DFT results

1. B on the Si sublattice at the Σ3 (112)[1-10] symmetric tilt GB of CaF2-type CoSi2, ground-state solute position, one solute per 1.04 nm² of boundary: r²SCAN r_min(B–Co) measured from the solute 1.95 Å, r_min(B–Si) measured from the solute 2.30 Å, Bader charge of solute B -0.30 e, Voronoi volume V_V of solute B 10.8 Å^3